{"compound": "theta-Al2Cu", "system": "biaxially strained by -1.2% in the (100) plane", "method": "HSE06 hybrid DFT", "computed band gap [eV]": 0.00, "measured": "unstrained Al2Cu (Al2Cu type, I4/mcm): band gap 0 eV (a metal, no gap)"}
{"compound": "vanadium dioxide", "space_group": "Fmm2, no. 42", "method": "r²SCAN+D3(BJ)", "density of states within about 0.2 eV of the Fermi level [states/eV per atom]": 0.414, "mean Fermi velocity [10⁵ m/s]": 1.556, "spin polarisation near the Fermi level [%]": -74.38, "largest spin moment on one atom [μB]": 0.649}
{"compound": "Fe3IrN", "space_group": "Pm-3m, no. 221", "method": "optB88-vdW", "net moment [μB/atom]": 1.46}
{"compound": "Sc2FeVO6", "space_group": "R3, no. 146", "system": "biaxially strained by -2.4% in the (0001) plane", "method": "HSE06 hybrid DFT", "remark": "doubtful", "computed band gap [eV]": 2.03}